Computed values

ωB97M-V//r2SCAN+rVV10 predicts that the reaction Co(N2H4)* + 2 Cl* → Co vacancy + CoCl2(N2H4)(g) at a top Co atom (originally bonded to 5 Cl) on (10-14) surface of CoCl2 (simulation cell with a 1.49 nm² cross-section parallel to the surface) (remark: not checked against measurements) has an energy required for desorption of the etch product of 3.06 eV.